Computed values

r2SCAN meta-GGA predicts that Ir2MgSn2 (P-3m1) (+0.75% equibiaxial strain in (11-20)) has a lowest optical phonon frequency at Γ (imaginary shown as negative) of 74.93 cm^-1.
GFN1-xTB (tight binding) predicts that As4Ga5Sb (I-4m2) has a lowest optical phonon frequency at Γ (imaginary shown as negative) of 31.57 cm^-1.
DFT-LDA gives γ-titanium aluminide (+1.2% [001]/[110] shear strain) a lowest optical phonon frequency at Γ (imaginary shown as negative) of 271.3 cm^-1.
PET-OMat-S (machine-learned potential) gives D022 niobium trialuminide (uniaxial strain ε = -0.5% along [100]) a lowest optical phonon frequency at Γ (imaginary shown as negative) of 175.8 cm^-1.
PET-OMat-S (machine-learned potential) predicts that TaNb3Mo4 (Pmmm) (+0.8% uniaxial strain along [010]) has a lowest optical phonon frequency at Γ (imaginary shown as negative) of 86.10 cm^-1.
HSE06 hybrid DFT gives CN3Zr4 (R-3m) (P = 9 GPa) a lowest optical phonon frequency at Γ (imaginary shown as negative) of 134.4 cm^-1.
DFT (PBEsol) gives ZrMo2O8 (C2/c) (+2% uniaxial strain along [100], other dimensions held) a lowest optical phonon frequency at Γ (imaginary shown as negative) of 65.42 cm^-1, a mean high-frequency relative permittivity of 4.943 and a long-wavelength index of refraction (isotropic average) of 2.223.
HSE12s predicts that Ag2Al3Ni (P4/mmm) has a lowest optical phonon frequency at Γ (imaginary shown as negative) of 58.86 cm^-1.